DFT results

Formula, Symmetry, System, Theory, Remark, Result
O vacancy with 2 N in place of 2 O beside it near the interface of orthorhombic Hf0.5Zr0.5O2(100) on amorphous Al2O3, -, 0.7 angstroms inside the Al2O3 (amorphous) from interface 1, HISS, one site in one model; shallow levels aren't counted, stable charge with the Fermi level at the VBM of orthorhombic Hf0.5Zr0.5O2 2 e; stable charge with the Fermi level at the CBM of orthorhombic Hf0.5Zr0.5O2 -2 e
zinc-blende GaAs, No. 216, "N_i center, lowest-energy structure taken separately for each charge", DD-r²SCAN, the spin is unsure, "relaxation volume (charge +1, Fermi level at the valence band top) 12.4 Å³; relaxation volume (charge +1, Fermi level at the conduction band bottom) 30.6 Å³; slope of the formation energy with tensile biaxial strain in the (001) plane (charge +1, Fermi level at the valence band top, minimum over orientations) -143 meV/%; slope of the formation energy with tensile biaxial strain in the (001) plane (charge +1, Fermi level at the valence band top, maximum over orientations) 87 meV/%; slope of the formation energy with tensile strain under uniaxial stress along [110] (charge +1, Fermi level at the valence band top, minimum over orientations) -70 meV/%; slope of the formation energy with tensile strain under uniaxial stress along [110] (charge +1, Fermi level at the valence band top, maximum over orientations) 106 meV/%"
"an NbOI2-type monolayer of NbOFCl (F above, Cl below)", -, "uniform polarization reversal at fixed lattice, at the transition state", r²SCAN+rVV10, not checked against measurements, shortest Nb-O distance (Nb with 6 neighbors) 1.83 Å; longest Nb-O distance (Nb with 6 neighbors) 2.01 Å; shortest Nb-F distance (Nb with 6 neighbors) 2.10 Å; longest Nb-F distance (Nb with 6 neighbors) 2.15 Å; shortest Nb-Cl distance (Nb with 6 neighbors) 2.40 Å; longest Nb-Cl distance (Nb with 6 neighbors) 2.49 Å
beta-Si3N4 (0001) (clean surface), -, "W atom (bonded to 6 C) of intact adsorbed W(CO)6, at a coverage of 0.67/nm²", HSE06 ΔSCF on r²SCAN+rVV10 geometries, "its lab check passed, but had no case like this; the surface is metastable, as it has a lower form; its calibration, in a metal, may not carry over; less sure for a transition metal in a compound", "core-level W 4f7/2 binding energy (from the vacuum level of the adsorbate-free surface, calibrated to one measured line) 34.73 eV"
Ge(110) with adsorbed H covering the rest of the surface, -, "band of the bend of GeH bonded to three Ge (4 modes per cell) beside the reacting site before the step Si2H6(g) → Si2H5* + H* (at two bonded surface atoms (bare Ge and bare Ge)), cell area 1.4 nm²", rev-vdW-DF2, -, harmonic wavenumber (intensity-weighted mean) 542 cm-1
InP, No. 216, "interstitial copper at the 30° Shockley partial with an indium core, Burgers vector 1/6⟨112⟩, line along ⟨110⟩, glide plane (111), core structure: glide set, with its core atoms paired along the line, one defect per 16.7 Å of line", r²SCAN, -, "distance from Cu to its nearest atom (at the core, charge +1) 2.26 Å; Löwdin charge of Cu (at the core, charge +1) 0.78 e; distance of its best site from the core's centre (charge +1) 2.3 Å; excess Voronoi volume of its best site in the clean core (charge +1) 1.2 %"
NiCl2* + H* -> NiCl* + HCl* step on the Al-terminated Ni2Al3(10-11) slab, -, -, optB88-vdW//rev-vdW-DF2, this method puts whole depositions too far uphill, reaction energy (each species adsorbed separately) 2.07 eV
product-side complex in the gas-phase protolytic ligand exchange Pt(CH2CHCH2)2 + CH3SH → Pt(CH2CHCH2)(CH3S) + CH3CHCH2, -, S = 0, ωB97X-D3(BJ), -, Pt-C distance (bond that the reaction breaks) 2.18 Å; Pt-C Mayer bond order (bond that the reaction breaks) 1.09; H-S distance (bond that the reaction breaks) 3.08 Å; H-S Mayer bond order (bond that the reaction breaks) 0.00; Pt-S distance (bond that the reaction forms) 2.30 Å; Pt-S Mayer bond order (bond that the reaction forms) 0.92
Ti2AlC, No. 194, "vacancy-mediated yttrium diffusion, Al-site substitutional–vacancy pair, vacancy also on the Al site", r²SCAN, -, Bader charge of Y (in the lowest state) 0.76 e; magnetic moment of Y (in the lowest state) 0 μB; relaxation volume (in the lowest state) 9.0 Å³; shortest Y-Ti distance (in the lowest state) 2.95 Å; shortest Y-Al distance (in the lowest state) 3.13 Å
CH3OH* dissociation into CH3* and OH* on F-precovered Ir(211) (12.8 F/nm²), -, surface cell area 1.09 nm², rev-vdW-DF2, "this method missed its lab check on clean surfaces' barriers; the barrier may be far too high, as the path may not begin at the reactant's lowest pose; any barrier to entering the layer is left out", energy of the transition state relative to the gas-phase reactant 0.21 eV
Cu, No. 225, "Mg-P complex formed by replacing two Cu atoms with one Mg and one P, separated by 4.40 Å, their lattice sites by 4.37 Å, 2 host atoms adjacent to both, 108-site supercell", r²SCAN, -, shortest P-Cu distance 2.51 Å; displacement of P off the lattice site 0.02 Å
InGaZnO4 glass, -, "reaction In-O + HBr → In-Br + H-O of one molecule with one In-O bond, minimum from a search over such bonds", PBE0-D3(BJ) on r²SCAN+rVV10 geometries, the same calculation in r2SCAN+rVV10 missed its lab check on reaction energies; a learned potential made the glass; the search is unsure in glasses with a metal; includes a lasting rearrangement of the glass, "reaction energy (from the free gas and the empty glass, negative if favourable) -0.50 eV"
clean (100) surface of aluminum, -, "one impact of a neutral 50 eV Ar atom, normal incidence, aimed 0.1 Å from the topmost Al atom, impact parameters 0.10 Å to top-layer Al and 1.90 Å to Al lying 2.1 Å below the top, slab temperature 0 K, at maximum force on the projectile", r²SCAN+rVV10 on r²SCAN geometries, "not checked against measurements; one trajectory, not a mean", potential energy (relative to the slab at rest and the projectile far away) 20.86 eV
4H-SiC, -, "pair made of vanadium replacing silicon and a carbon vacancy, at h-C and h-Si lattice sites, total magnetization 1 μB for q = 0 and 0 μB for q = -1", DD-r²SCAN, the spin is unsure, transition level above valence band (0/-1) 1.89 eV; transition level below conduction band (0/-1) 1.61 eV
h-BN, No. 194, "O_N–Si_B center, at the measured lattice, charge +1, spin 1/2, about Cs symmetry, nucleus: B with 3 N at 1.44 to 1.46 Å, 3.13 Å from the atom with the most spin", r²SCAN on HSE06 geometries, -, quadrupole coupling eQVzz/h of ¹¹B 3.77 MHz; net spin on the atom (in its Voronoi cell) 0.018 electrons
gas-phase reaction Ti(CH3O)F3 + CH3OH → Ti(CH3O)2F2 + HF, -, -, PW6B95-D3(BJ)//ωB97X-D3(BJ), the same calculation in ωB97M-V missed its lab check on transition metals' reaction enthalpies, reaction enthalpy at 298 K 29.6 kJ/mol
amorphous phase of In-Ga-Zn-O with 2:1:3 cation stoichiometry, -, "Zn atom (bonded to 4 O; 3.09 Å from the defect) at two interstitial H from a split H2 (charge 0; as one H on metal and a hydroxyl; the metals nearest to either H are Zn at 1.7 Å, Zn at 1.8 Å, Zn at 2.2 Å, In at 2.6 Å and In at 2.8 Å)", LAK on r²SCAN geometries, such values missed their lab check; a learned potential made the glass, quadrupole coupling C_Q of ⁶⁷Zn -19.8 MHz
TS2 for cleavage of the Ge–Si bond of the SiGe model cluster Ge(OH)F2-SiH3 by HF in water, -, "3 further explicit waters, etchant at 1 mol/L, associative path; at this point: Ge-Si breaks and H transfer", B3LYP-D4/C-PCM, -, Ge-Si distance (bond to the leaving group) 2.637 Å; magnitude of the imaginary frequency 1212 cm-1
"Si(100)-(2×1), with one Br on each dimer atom, after replacing 5.1 Br per nm² by F", -, 1.18 nm² cell, RPBE//r²SCAN+rVV10, r2SCAN+rVV10 missed its lab check on level shifts, shift of the vacuum level from the unmodified surface (against the potential deep in the slab) 0.53 eV
clean RuAl(110), -, "N atom (in C8H24N4Ta; bonded to 2 C and Ta; N-C 1.45 Å, N-Ta 2.04 Å) of reacted Ta(NMe2)5 (split into C8H24N4Ta (on Al and Ru), C2H5N (on Al and Ru) and H (on Ru)), at a coverage of 1.00/nm²", PBEsol ΔSCF on r²SCAN+rVV10 geometries, "not checked against measurements; other products may be lower; the hole is probably overscreened in this small cell; a charge-transfer final state, so the main line may lie higher", "core-level N 1s binding-energy shift (relative to N bonded to 2 C and Ta in gaseous Ta(NMe2)5, a mean over 5 such atoms, after adding the adsorbate-free surface's work function) 0.20 eV"
adsorbate-free Mo(110), -, "band of the up-and-down vibration of H bonded to three Mo (mixed with the in-plane vibration of H bonded to three Mo; one mode per cell) at the reacting site after the step OH* → O* + H* (earlier: OH is adsorbed alone), cell area 1.1 nm²", r²SCAN+rVV10, not checked against measurements; the product may have lower forms, "infrared intensity (per cell, field normal to the surface) 1.1 km/mol"
"interfacial Ru in the Ir(111)/N-TaN(0001) coincidence interface (N-terminated TaN, WC structure type)", -, "1 solute per 1.02 nm², 16:13 surface unit cell match, twist angle 13.9°, TaN strain 2.7% and 2.7%", r²SCAN, "not checked against measurements; an idealized interface, with no sites tried inside the TaN", segregation energy from a substitutional site in bulk Ir (negative if bound) (most stable site) -0.10 eV
interstitial H in amorphous In-Mg-O with an In/Mg atomic ratio of 5/1, -, "mean over 3 sites with 1 In + 1 Mg around the site, Fermi level at the conduction band minimum, against ½H2", HSE06, a learned potential made the glass; not checked against measurements, "formation energy (charge -1, counting only the hydride at -1) 1.71 eV"
Pt, No. 225, "bound vacancy–phosphorus pair, phosphorus with 8 Pt in its first coordination shell", r²SCAN, "run without spin, though r2SCAN would give the crystal moments", Bader charge of P 0.43 e; Bader volume of P 12.3 Å³